Calculated properties

When PtCu15 (space group P-6m2, no. 187) is calculated with optPBE-vdW, the density of states within about 0.4 eV of the Fermi level is 0.349 states/eV per atom.

When Ru2Co11NiZn2 (space group I4/mmm, no. 139) (+2% biaxial strain in the (001) plane) is calculated with DFT (r2SCAN), the density of states within about 0.4 eV of the Fermi level is 0.833 states/eV per atom, the spin polarisation near the Fermi level is -52.39 % and the largest spin moment on one atom is 1.937 μB.

When IrMn (space group P4/mmm, no. 123) (+1.5% biaxial strain in the (001) plane) is calculated with hybrid DFT (HSE06), the density of states within about 0.4 eV of the Fermi level is 0.747 states/eV per atom, the spin polarisation near the Fermi level is -8.21 % and the largest spin moment on one atom is 3.957 μB.

When BaCuO6I (space group P312) is calculated with BEEF-vdW, the density of states within about 0.4 eV of the Fermi level is 0.546 states/eV per atom.

When BaHg2 (space group Imma) is calculated with DFT (PBEsol), the density of states within about 0.4 eV of the Fermi level is 0.691 states/eV per atom, the shear modulus (Hill average) is 10.87 GPa, the Young's modulus (Hill average) is 29.59 GPa, the Poisson's ratio (Hill average) is 0.361, the longitudinal speed of sound in a polycrystal is 2.231 km/s and the transverse speed of sound in a polycrystal is 1.040 km/s.

When NbRu4Al3 (space group Cmmm, no. 65) is calculated with SG4 (remark: doubtful), the density of states within about 0.4 eV of the Fermi level is 0.557 states/eV per atom.

When ordered Si1.5Sn0.5C (space group P3m1, no. 156) (+0.75% biaxial strain in the (0001) plane) is calculated with BEEF-vdW, the density of states within about 0.4 eV of the Fermi level is 0.107 states/eV per atom, the energy relative to the unstrained cell is 1.422 meV/atom and the mean in-plane stress, positive in tension is 1.937 GPa.

We ran HSEsol on FeCo4Pt6Cu (space group Pmm2) and found that its density of states within about 0.4 eV of the Fermi level is 0.358 states/eV per atom, its spin polarisation near the Fermi level is -34.60 % and its largest spin moment on one atom is 3.578 μB.